Simulation summary

Calculations on kirchhoffite (CsSi₂BO₆) with r2SCAN meta-GGA yield a shear modulus of 56 GPa and a Young's modulus of 140 GPa.

With r2SCAN+rVV10, we obtain for Ag(C₄H₆N₂S)(NO₃) [P1̄] a shear modulus of 9 GPa and a Young's modulus of 24 GPa.

With r2SCAN meta-GGA, we obtain for Nb₃Ni [Pm3̄n] a shear modulus of 84 GPa and a Young's modulus of 219 GPa.

With r2SCAN+rVV10, we obtain for Pb₂CdBr₆ [P3̄] a shear modulus of 7 GPa and a Young's modulus of 19 GPa.

Calculations on Ag₂CdSiTe₂Se₂ [P1] with r2SCAN+rVV10 yield a shear modulus of 11 GPa and a Young's modulus of 30 GPa.

Calculations on Sc₅TaC₄ [C2/m] with r2SCAN+rVV10 yield a shear modulus of 101 GPa and a Young's modulus of 243 GPa.

With r2SCAN meta-GGA, we obtain for Sc₅Se₇ [C2/m] a shear modulus of 39 GPa and a Young's modulus of 99 GPa.

Calculations on Ag₂GeTe₂S [Cmc2₁] with r2SCAN+rVV10 yield a shear modulus of 13 GPa and a Young's modulus of 35 GPa.

Calculations on Ca₇Ni₁₂WO₃₂ [P1] with r2SCAN+U yield a shear modulus of 57 GPa and a Young's modulus of 149 GPa.

Calculations on CuMn₂Te₄ [Fd3̄m] with r2SCAN meta-GGA yield a shear modulus of 19 GPa and a Young's modulus of 50 GPa.

With r2SCAN+rVV10, we obtain for NaRh₂Sb [Fm3̄m] a shear modulus of 48 GPa and a Young's modulus of 130 GPa.

Calculations on LuSc2N3 [P-3m1] with r2SCAN meta-GGA yield a shear modulus of 161 GPa and a Young's modulus of 382 GPa.

Calculations on Sc31CrAg32 [Im-3m] with r2SCAN meta-GGA yield a shear modulus of 32 GPa and a Young's modulus of 85 GPa.

With r2SCAN+rVV10, we obtain for Cs₂BH₄ [P2₁/m] a shear modulus of 2 GPa and a Young's modulus of 4 GPa.

Calculations on Pt₁₅AgB₁₆ [Cm] with r2SCAN meta-GGA yield a shear modulus of 69 GPa and a Young's modulus of 186 GPa.

Calculations on Y4Fe3Al16 [P4/mmm] with r2SCAN meta-GGA yield a shear modulus of 68 GPa and a Young's modulus of 162 GPa.